First-principles data

crystal	space group	functional	remark	direct absorption onset at α = 1 μm⁻¹ [eV]	calculated onset energy in excess of the band gap Eg [eV]	direct absorption onset at α = 10 μm⁻¹ [eV]	direct-transition absorption coefficient α(589 nm) [per μm]	η_max of an ideal 0.5 μm thick solar cell (direct transitions only) [%]
C4H8AgNO2S	P212121	r2SCAN+rVV10 shifted to the HSE06 gap	-	4.99	0.11	5.96	0.00	0.0
C4H7N3O2	P21/c	r2SCAN+rVV10 shifted to the HSE06 gap	-	4.85	0.07	4.87	0.00	0.0
CaMg30ZnO32	P4/mmm	r2SCAN shifted to the HSE06 gap	-	6.40	0.38	6.91	0.00	0.0
C3H5CdNO2S	P212121	r2SCAN+rVV10 shifted to the HSE06 gap	-	4.94	0.41	5.31	0.00	0.0
NaHgRhF6	P-31c	r2SCAN shifted to the HSE06 gap	-	3.50	0.14	3.63	0.00	1.3
CaTi2O5	Pmmn	r2SCAN shifted to the HSE06 gap	-	4.86	0.03	5.63	0.00	0.0
Y3Ga5SnO14	P321	r2SCAN shifted to the HSE06 gap	-	5.11	0.03	5.94	0.00	0.0
NaSr2NpO6	P21/c	r2SCAN shifted to the HSE06 gap + spin-orbit coupling	-	2.92	0.01	4.78	0.00	4.5
SrFe2(SO3)4	P2/m	r2SCAN+U shifted to the HSE06 gap	-	2.94	0.07	3.36	0.00	5.2
Li3Sr3La5O12	Pm	r2SCAN shifted to the HSE06 gap	-	5.00	0.71	5.59	0.00	0.0
WO3	P212121	r2SCAN shifted to the HSE06 gap	-	3.67	0.56	4.11	0.00	0.9
CaMgNp2O8	Cmmm	r2SCAN shifted to the HSE06 gap	-	4.12	0.89	4.23	0.00	0.4
NdBO3	Pnma	r2SCAN shifted to the HSE06 gap	4f levels left out	6.60	0.22	7.52	0.00	0.0
KCe2PaO6(O2)	P2/m	r2SCAN shifted to the HSE06 gap	-	2.95	0.08	3.23	0.00	4.7
CuAl2Cl8	P21/c	r2SCAN+rVV10 shifted to the HSE06 gap	-	2.94	0.07	4.71	0.00	4.2
CsBiMgBr6	P312	r2SCAN shifted to the HSE06 gap + spin-orbit coupling	-	3.26	0.03	3.32	0.00	2.5